HSE06 run on MgO2 in Pa-3, (110) surface, 5.1 Å film finished: specific surface energy = 1.91 J/m2
HISS run on tetragonal Lu2Au2In (100) surface in P4/mbm, 3.9 Å thick layer (remark: doubtful: it includes the strain energy of another functional's geometry) finished: specific surface energy = 1.28 J/m2
SG4 run on orthorhombic TaNb3C2 (100) surface in Pmn2_1, 9.2 Å thick layer (remark: doubtful: it includes the strain energy of another functional's geometry) finished: specific surface energy = 3.56 J/m2
HISS run on monoclinic AgSn2As3 (010) surface in Cc, 19.2 Å thick layer (remark: doubtful: it includes the strain energy of another functional's geometry) finished: specific surface energy = 0.53 J/m2
MACE-MPA-0 (machine-learned potential) run on orthorhombic ruthenium monoboride (100) surface in Immm, 4.3 Å thick layer finished: specific surface energy = 2.67 J/m2
LDA run on cubic barium silicide (001) surface, 5.0 Å thick layer (remark: doubtful: it includes the strain energy of another functional's geometry) finished: specific surface energy = 0.84 J/m2
PET-OMAD-S (machine-learned potential) run on tetragonal SrPdSi3 (100) surface in I4mm, 6.4 Å thick layer finished: specific surface energy = 0.91 J/m2
HISS run on tetragonal RbScO2 (110) surface in I-42d, 6.3 Å thick layer (remark: doubtful: it includes the strain energy of another functional's geometry) finished: specific surface energy = 1.07 J/m2
r²SCAN run on Ta3O7F in Cmmm, (010) surface, 5.3 Å film finished: specific surface energy = 1.55 J/m2
WC run on monoclinic aluminum orthoniobate (010) surface in C2/c, 10.1 Å thick layer (remark: doubtful: it includes the strain energy of another functional's geometry) finished: specific surface energy = 1.90 J/m2
r²SCAN run on tetragonal CaCu2P2 (100) surface in P4/nmm, 6.0 Å thick layer finished: specific surface energy = 0.90 J/m2
GGA-PBEsol run on hexagonal Co3Ni (0001) surface in P6_3/mmc, 7.9 Å thick layer finished: specific surface energy = 2.57 J/m2
GGA-PBEsol run on orthorhombic Sr2Au2Bi (110) surface in Cmmm, 4.5 Å thick layer finished: specific surface energy = 0.84 J/m2
LDA run on V4W5 in I4/mmm, (100) surface, 9.2 Å film (remark: doubtful: it includes the strain energy of another functional's geometry) finished: specific surface energy = 3.92 J/m2
GGA-PBEsol run on trigonal RbK3Na2As2 (11-20) surface in P3m1, 13.3 Å thick layer finished: specific surface energy = 0.33 J/m2
HSE06 run on orthorhombic SrPtZn (010) surface in Pnma, 8.9 Å thick layer (remark: doubtful: it includes the strain energy of another functional's geometry) finished: specific surface energy = 0.85 J/m2
optB86b-vdW run on AgBGeO4 in I-4, (100) surface, 9.7 Å film (remark: doubtful: it includes the strain energy of another functional's geometry) finished: specific surface energy = 1.39 J/m2
HISS run on MAX-phase V2GaC (10-10) surface, 7.5 Å thick layer (remark: doubtful: it includes the strain energy of another functional's geometry) finished: specific surface energy = 3.26 J/m2
TM run on Y2SbTe in P4/mmm, (110) surface, 18.3 Å film (remark: doubtful: it includes the strain energy of another functional's geometry) finished: specific surface energy = 0.60 J/m2
GGA-PBEsol run on tetragonal Hf3Au5 (110) surface in P4/mmm, 4.9 Å thick layer finished: specific surface energy = 1.42 J/m2
HSE06 run on rhombohedral dibarium nitride (10-11) surface in R-3m, 10.1 Å thick layer (remark: doubtful: it includes the strain energy of another functional's geometry) finished: specific surface energy = 0.23 J/m2
r2SCAN+D3(BJ)-ATM run on Ca3Ga2O6 in I4/mmm, (101) surface, 7.4 Å film finished: specific surface energy = 1.02 J/m2
GGA-PBEsol run on tetragonal Ta3Ni4 (100) surface in I4/mmm, 6.3 Å thick layer finished: specific surface energy = 3.17 J/m2
r²SCAN run on Be2HgZnS4 in Cm, (010) surface, 3.7 Å film finished: specific surface energy = 0.25 J/m2